DFT results

## GeInSbSe₄ (I4̄m2), using the GeBiSbSe₄ cell parameters
PW91 results
remark: doubtful
electronic DOS in a window of about ±0.2 eV centered on the Fermi energy: 0.265 states/eV per atom